| formula | space group | functional | volume [Å³ per atom] |
|---|---|---|---|
| HfZrRu2Bi2 | #115 | PET-OMAD-S (machine-learned potential) | 21.5 |